Compound; System; Theory; Remark; Smallest r(I–Mo) to a substrate atom [angstrom]; Longest I–Mo bond length to the surface [angstrom]; Perpendicular height above the outermost heavy atom of the adsorbate-free substrate [angstrom]
pristine molybdenum (110) substrate; "I atom (bonded to 3 Mo of the surface; one of 4 alike) of reacted SiI4 (split into Si (on Mo) and 4 × I (on Mo)), 0.89 nm⁻² coverage"; r2SCAN+rVV10; other products may be lower; 2.79; 2.94; 2.3